formula & case & functional & remark & In 3d ΔBE due to the defect (initial state, single atom, r = 3.7 Å from the defect centre) [eV] & O 1s ΔBE due to the defect (initial state, single atom, r = 3.7 Å from the defect centre) [eV] & O 1s ΔBE due to the defect (initial state, single atom, r = 3.8 Å from the defect centre) [eV] & In 3d ΔBE due to the defect (initial state, single atom, r = 3.9 Å from the defect centre) [eV] \\
\hline
HfO$_2$ on InGa$_3$Zn$_2$O$_8$ (both amorphous) & O vacancy with added F (charge +1; 0.8 Å into the amorphous InGa3Zn2O8 from the interface; nearest its centre are F at 0.0 Å, Ga at 1.9 Å and Zn at 2.0 Å) in a stack & PBEsol on HSE06 geometries & atoms' shifts narrowly missed their lab check; one small model of the interface; includes a wider rearrangement of the stack & 0.13 & 0.15 & 0.17 & 0.17 \\